Computed values

InGaZnO₄ in a low-density amorphous state at 5.24 g/cm³, O atom (bonded to 4 In at 2.14 to 2.22 Å), defect-free quenched configuration #6 by HSE06 on r2SCAN geometries (remark: such values missed their lab check; a learned potential made the glass; the sign means little, as η is near 1) -> C_Q (e²qQ/h) of ¹⁷O 1.97 MHz